First-principles data

Compound	Case	Functional	Remark	ΔE‡ relative to the separated reactants [eV]	E$_a$ from the adsorbed state [eV]	Reaction energy to the adsorbed products, relative to the separated reactants [eV]	Reaction energy between isolated reactants and isolated products [eV]
amorphous SiO$_2$ surface with an OH density of 4.1 nm⁻²	reaction O-H* + Ru(EtCp)2 → O-Ru(EtCp)* + EtCpH (Ru(EtCp)2 = bis(ethylcyclopentadienyl)ruthenium) at a full inhibitor layer of hexamethyldisilazane (bound by SiMe3(NHSiMe3) + H* → SiC3H9* + SiC3H11N; 2.8 per nm²), less one molecule per cell,, simulation cell cross-section 1.45 nm²	ωB97M-V//r2SCAN+rVV10	not checked against measurements; one patch of a glass that a learned potential made; the slab has a lower form	1.75	2.58	0.88	2.05